r2SCAN gives W3Mo5N8 [No. 187] (at 2 GPa) a volume of 10.0 Å³/atom.